Calculated properties

PBE force theorem, mean field predicts that WRuLiO6 [No. 113] (transition: Néel) has a mean-field Néel temperature from the magnetic force theorem of 204 K.
PBE force theorem, mean field gives CrPdKF6 [No. 47] (transition: Néel) a mean-field Néel temperature from the magnetic force theorem of 411 K.